With MACE-MPA-0 (machine-learned potential), we obtain for Sn3SiGe2O12 in P2 an arithmetic mean of the Voigt and Reuss shear moduli of 16.10 GPa, a modulus of elasticity (Hill average) of 39.03 GPa, a frequency of the highest optical mode at Γ in the computed cell of 891.5 cm⁻¹, a mixing enthalpy with respect to P2 SnSiO4 and P2 SnGeO4 of 4.223 meV/atom, a ν_VRH of 0.212 and an aggregate compressional wave velocity V_P of 3.296 km/s. Calculations on Ga2Al2PNSb2 in P2 with MACE-MPA-0 (machine-learned potential) yield an arithmetic mean of the Voigt and Reuss shear moduli of 18.93 GPa, a modulus of elasticity (Hill average) of 51.66 GPa, a frequency of the highest optical mode at Γ in the computed cell of 505.2 cm⁻¹, a ν_VRH of 0.364, an aggregate compressional wave velocity V_P of 4.372 km/s and a polycrystalline shear wave velocity of 2.020 km/s. Calculations on HfZrSnSe6 (hafnium zirconium tin selenide) in P312, No. 149 with PET-OMat-S+D3(BJ) (machine-learned potential) yield an arithmetic mean of the Voigt and Reuss shear moduli of 21.75 GPa, a modulus of elasticity (Hill average) of 54.80 GPa, a C11 of 97.74 GPa, a C12 of 34.63 GPa, a C13 of 15.32 GPa and a C33 of 46.58 GPa. Calculations on ThMnSe3 (thorium manganese selenide) in Cmcm, No. 63 with SevenNet-l3i5 (machine-learned potential) (remark: not the ground state) yield an arithmetic mean of the Voigt and Reuss shear moduli of 22.95 GPa, a modulus of elasticity (Hill average) of 62.34 GPa and a ν_VRH of 0.358. With rigid-ion Morse (force field), we obtain for SnZrSi2O8 in Cm, No. 8 an arithmetic mean of the Voigt and Reuss shear moduli of 14.70 GPa, a modulus of elasticity (Hill average) of 41.69 GPa, a frequency of the highest optical mode at Γ in the computed cell of 1061 cm⁻¹, a ν_VRH of 0.418, an aggregate compressional wave velocity V_P of 6.816 km/s and a polycrystalline shear wave velocity of 2.555 km/s. Calculations on intermetallic RhCo in Amm2, No. 38 with MACE-MPA-0 (machine-learned potential) yield an arithmetic mean of the Voigt and Reuss shear moduli of 115.7 GPa and a modulus of elasticity (Hill average) of 295.8 GPa. With SevenNet-0 (machine-learned potential), we obtain for Ba2TaSnO6 (barium tantalum tin oxide) in Fm-3m, No. 225 an arithmetic mean of the Voigt and Reuss shear moduli of 55.00 GPa, a modulus of elasticity (Hill average) of 141.0 GPa, a frequency of the highest optical mode at Γ in the computed cell of 638.4 cm⁻¹, a ν_VRH of 0.282, an aggregate compressional wave velocity V_P of 5.004 km/s and a polycrystalline shear wave velocity of 2.759 km/s. With PET-OMat-S (machine-learned potential), we obtain for zinc-blende SiGe in F-43m an arithmetic mean of the Voigt and Reuss shear moduli of 53.19 GPa, a modulus of elasticity (Hill average) of 128.2 GPa, an alloy formation energy referenced to the Fd-3m phases of silicon and germanium of 25.55 meV/atom, a ν_VRH of 0.205, an aggregate compressional wave velocity V_P of 6.134 km/s and a polycrystalline shear wave velocity of 3.737 km/s. Calculations on Ag2AlGaTe4 (silver aluminum gallium telluride) in I-4, No. 82 with WC yield an arithmetic mean of the Voigt and Reuss shear moduli of 15.49 GPa, a modulus of elasticity (Hill average) of 42.29 GPa, a frequency of the highest optical mode at Γ in the computed cell of 306.0 cm⁻¹, a mixing enthalpy with respect to I-42d AgGaTe2 and I-42d AgAlTe2 of 1.305 meV/atom, a ν_VRH of 0.365 and an aggregate compressional wave velocity V_P of 3.589 km/s. With SevenNet-l3i5 (machine-learned potential), we obtain for Zr3CuPd3Si2 in P-62m an arithmetic mean of the Voigt and Reuss shear moduli of 43.18 GPa, a modulus of elasticity (Hill average) of 118.1 GPa, a C11 of 192.8 GPa, a C12 of 113.1 GPa, a C13 of 134.0 GPa and a C33 of 195.9 GPa. Calculations on L10 AuPd with EAM (force field) yield an arithmetic mean of the Voigt and Reuss shear moduli of 37.72 GPa, a modulus of elasticity (Hill average) of 105.7 GPa, an alloy formation energy referenced to the Fm-3m phases of palladium and gold of -38.91 meV/atom, a ν_VRH of 0.401, an aggregate compressional wave velocity V_P of 3.782 km/s and a polycrystalline shear wave velocity of 1.540 km/s. Calculations on Zn2Cd2SeS3 in Fmm2, No. 42 with PET-OMat-S+D3(BJ) (machine-learned potential) yield an arithmetic mean of the Voigt and Reuss shear moduli of 22.58 GPa, a modulus of elasticity (Hill average) of 60.58 GPa, a frequency of the highest optical mode at Γ in the computed cell of 306.3 cm⁻¹ and a mixing enthalpy with respect to P-4m2 CdZnS2 and P-4m2 CdZnSe2 of 3.481 meV/atom. Calculations on In4AlAs5 (indium aluminum arsenide) in I-4m2, No. 119 with PET-OMat-S+D3(BJ) (machine-learned potential) yield an arithmetic mean of the Voigt and Reuss shear moduli of 27.36 GPa, a modulus of elasticity (Hill average) of 70.71 GPa, a C11 of 99.18 GPa, a C12 of 25.68 GPa, a C13 of 45.18 GPa and a C33 of 80.27 GPa. Calculations on CuAgAs2Te2 in Pmn21, No. 31 with PET-OMat-S (machine-learned potential) yield an arithmetic mean of the Voigt and Reuss shear moduli of 14.16 GPa, a modulus of elasticity (Hill average) of 38.60 GPa, a ν_VRH of 0.363, an aggregate compressional wave velocity V_P of 3.369 km/s, a polycrystalline shear wave velocity of 1.562 km/s and a θ_D from elastic constants of 173.6 K. Calculations on Bi2As2SeTe5 in P2/m with PET-OMAD-S+D3(BJ) (machine-learned potential) yield an arithmetic mean of the Voigt and Reuss shear moduli of 21.26 GPa, a modulus of elasticity (Hill average) of 55.34 GPa, a frequency of the highest optical mode at Γ in the computed cell of 176.9 cm⁻¹ and a ν_VRH of 0.302. With PET-OMat-S (machine-learned potential), we obtain for Cs4CdPb3Br12 (cesium cadmium lead bromide) in Im-3m, No. 229 an arithmetic mean of the Voigt and Reuss shear moduli of 7.90 GPa, a modulus of elasticity (Hill average) of 20.95 GPa, a frequency of the highest optical mode at Γ in the computed cell of 162.0 cm⁻¹, a ν_VRH of 0.326, an aggregate compressional wave velocity V_P of 2.616 km/s and a polycrystalline shear wave velocity of 1.329 km/s. Calculations on Cd2Zn2Te3Se in R3m with PET-OMAD-S (machine-learned potential) yield an arithmetic mean of the Voigt and Reuss shear moduli of 17.50 GPa, a modulus of elasticity (Hill average) of 46.66 GPa, a C11 of 73.39 GPa, a C12 of 33.19 GPa, a C13 of 30.95 GPa and a C33 of 81.69 GPa. With MACE-MPA-0 (machine-learned potential), we obtain for HfSiN2O in Cm, No. 8 an arithmetic mean of the Voigt and Reuss shear moduli of 58.71 GPa, a modulus of elasticity (Hill average) of 146.3 GPa, a frequency of the highest optical mode at Γ in the computed cell of 875.8 cm⁻¹, a ν_VRH of 0.246, an aggregate compressional wave velocity V_P of 5.472 km/s and a polycrystalline shear wave velocity of 3.177 km/s. Calculations on AlInO3 in R3c with SevenNet-l3i5+D3(BJ) (machine-learned potential) yield an arithmetic mean of the Voigt and Reuss shear moduli of 97.26 GPa, a modulus of elasticity (Hill average) of 245.9 GPa, a frequency of the highest optical mode at Γ in the computed cell of 689.3 cm⁻¹, a mixing enthalpy with respect to R-3c In2O3 and R-3c Al2O3 of 51.27 meV/atom, a ν_VRH of 0.264 and an aggregate compressional wave velocity V_P of 7.051 km/s. Calculations on GeSnSi2O8 in Immm, No. 71 with MACE-MPA-0 (machine-learned potential) yield an arithmetic mean of the Voigt and Reuss shear moduli of 138.5 GPa, a modulus of elasticity (Hill average) of 346.8 GPa, a frequency of the highest optical mode at Γ in the computed cell of 873.6 cm⁻¹, a mixing enthalpy with respect to Immm GeSi3O8 and Immm GeSn3O8 of 77.28 meV/atom, a ν_VRH of 0.252 and an aggregate compressional wave velocity V_P of 8.768 km/s. Calculations on Al2In2SeS5 in C2, No. 5 with PET-MAD-S 1.6 (machine-learned potential) yield an arithmetic mean of the Voigt and Reuss shear moduli of 35.21 GPa, a modulus of elasticity (Hill average) of 93.25 GPa, a frequency of the highest optical mode at Γ in the computed cell of 364.2 cm⁻¹, a mixing enthalpy with respect to R32 InAlS3 and R32 InAlSe3 of 13.20 meV/atom, a ν_VRH of 0.324 and an aggregate compressional wave velocity V_P of 5.621 km/s. Calculations on Mn2FeCo3P3 (manganese iron cobalt phosphide) in Amm2, No. 38 with PET-OMat-S (machine-learned potential) yield an arithmetic mean of the Voigt and Reuss shear moduli of 86.70 GPa, a modulus of elasticity (Hill average) of 225.9 GPa, a frequency of the highest optical mode at Γ in the computed cell of 419.1 cm⁻¹, a mixing enthalpy with respect to P-62m MnCoP and P-62m FeCoP of 1.743 meV/atom, a ν_VRH of 0.303 and an aggregate compressional wave velocity V_P of 6.529 km/s. Calculations on Cd2SeS in P4/mmm with MACE-MPA-0 (machine-learned potential) yield an arithmetic mean of the Voigt and Reuss shear moduli of 29.12 GPa, a modulus of elasticity (Hill average) of 75.93 GPa, a mixing enthalpy with respect to Fm-3m CdS and Fm-3m CdSe of 9.201 meV/atom, a ν_VRH of 0.304, an aggregate compressional wave velocity V_P of 4.064 km/s and a polycrystalline shear wave velocity of 2.158 km/s. With MACE-MPA-0+D3(BJ) (machine-learned potential), we obtain for NbOBrI in C2, No. 5 an arithmetic mean of the Voigt and Reuss shear moduli of 11.40 GPa, a modulus of elasticity (Hill average) of 28.77 GPa and a ν_VRH of 0.262. Calculations on Hf2CN in P4/mmm, No. 123 with PET-OMAD-S (machine-learned potential) yield an arithmetic mean of the Voigt and Reuss shear moduli of 171.0 GPa, a modulus of elasticity (Hill average) of 416.6 GPa, a mixing enthalpy with respect to Fm-3m HfN and Fm-3m HfC of -77.86 meV/atom, a ν_VRH of 0.218, an aggregate compressional wave velocity V_P of 5.931 km/s and a polycrystalline shear wave velocity of 3.561 km/s. With PET-OMat-S+D3(BJ) (machine-learned potential), we obtain for GaAl7Te4Se4 in R3m, No. 160 an arithmetic mean of the Voigt and Reuss shear moduli of 15.87 GPa, a modulus of elasticity (Hill average) of 39.72 GPa, a C11 of 77.43 GPa, a C12 of 20.95 GPa, a C13 of 8.51 GPa and a C33 of 33.08 GPa. Calculations on In2TeSe in R3m, No. 160 with PBE+D4 yield an arithmetic mean of the Voigt and Reuss shear moduli of 14.72 GPa, a modulus of elasticity (Hill average) of 37.20 GPa, a C11 of 57.03 GPa, a C12 of 17.64 GPa, a C13 of 14.38 GPa and a C33 of 36.10 GPa. Calculations on Si2SnGe in Pmm2, No. 25 with PET-OMat-S (machine-learned potential) yield an arithmetic mean of the Voigt and Reuss shear moduli of 39.44 GPa, a modulus of elasticity (Hill average) of 97.50 GPa and a mixing enthalpy with respect to Pmma SiGe and Pmma SiSn of 13.36 meV/atom. With MACE-MPA-0 (machine-learned potential), we obtain for Sc5MnAl2C2 (scandium manganese aluminum carbide) in I4/mmm, No. 139 an arithmetic mean of the Voigt and Reuss shear moduli of 74.47 GPa, a modulus of elasticity (Hill average) of 177.2 GPa, a frequency of the highest optical mode at Γ in the computed cell of 503.2 cm⁻¹, a ν_VRH of 0.189, an aggregate compressional wave velocity V_P of 7.462 km/s and a polycrystalline shear wave velocity of 4.619 km/s. With MACE-MPA-0 (machine-learned potential), we obtain for GaAl4As3Sb2 in R3m, No. 160 an arithmetic mean of the Voigt and Reuss shear moduli of 27.64 GPa, a modulus of elasticity (Hill average) of 71.97 GPa, a C11 of 103.1 GPa, a C12 of 40.56 GPa, a C13 of 35.84 GPa and a C33 of 114.9 GPa. With PET-OMat-S (machine-learned potential), we obtain for Na4K4AsPCl2 in Pm, No. 6 an arithmetic mean of the Voigt and Reuss shear moduli of 5.20 GPa, a modulus of elasticity (Hill average) of 12.85 GPa, a frequency of the highest optical mode at Γ in the computed cell of 220.0 cm⁻¹, a mixing enthalpy with respect to Pmn21 K2Na2PCl and Pmn21 K2Na2AsCl of 0.052 meV/atom, a ν_VRH of 0.235 and an aggregate compressional wave velocity V_P of 2.811 km/s. With PET-OMat-S (machine-learned potential), we obtain for intermetallic TiMo2WFe8 in P3m1, No. 156 an arithmetic mean of the Voigt and Reuss shear moduli of 87.59 GPa, a modulus of elasticity (Hill average) of 223.7 GPa, a C11 of 292.4 GPa, a C12 of 95.98 GPa, a C13 of 108.7 GPa and a C33 of 291.1 GPa.